Task: estimate the r2SCAN+rVV10 result for the reaction MoO2Cl2 → MoO2Cl* + Cl* at a full inhibitor layer of trichloro(propyl)silane (bound by Si(nPr)Cl3 → SiC3H7Cl2* + Cl*; 1.7 per nm²), less one molecule per cell, on TiN(100) (clean surface) (1.78 nm² supercell) (remark: its electronic state is in doubt).
Answer: Bader charge on the reacting Ti atom in the transition state 1.93 e, Bader charge on the reacting Mo atom in the transition state 1.76 e and Bader charge on the reacting Cl atom in the transition state -0.67 e

Task: estimate the r2SCAN+rVV10 result for the reaction Hf(NMe2)4 → C8H23HfN4* + H* (by C-H scission; Hf(NMe2)4 = tetrakis(dimethylamido)hafnium) at a full inhibitor layer of 3-hexyne (bound by hexyne → C6H9* + H*; 2.6 per nm²) on clean (001) surface of C54-type TiSi₂ (1.57 nm² supercell) (remark: the slab has a lower form).
Answer: Bader charge on the reacting Ti atom in the transition state 1.38 e, Bader charge on the reacting Si atom in the transition state -0.05 e, Bader charge on the reacting C atom in the transition state 0.58 e and Bader charge on the reacting H atom in the transition state -0.41 e

Q: What does r2SCAN+rVV10 give for the etch step COF2(g) → COF (on 1 O and 1 Ti) + F (on 1 Ti) (COF2 breaking its C-F bond) on clean anatase TiO₂(101) surface (1.16 nm² surface cell) (remark: the saddle covers only a later part of the step; charges from the smooth valence density)?
A: The Bader charge on the reacting Ti in the TS is 2.31 e, the Bader charge on the reacting O in the TS is -1.24 e, the Bader charge on the reacting C in the TS is 2.35 e and the Bader charge on the reacting F in the TS is -0.64 e.

Task: estimate the r2SCAN+rVV10 result for the reaction Ti(NMe2)4 → Ti(NMe2)3* + NMe2* (Ti(NMe2)4 = tetrakis(dimethylamido)titanium) on clean tungsten (110) surface (1.13 nm² supercell).
Answer: Bader charge on the reacting Ti atom in the transition state 1.77 e and Bader charge on the reacting N atom in the transition state -1.22 e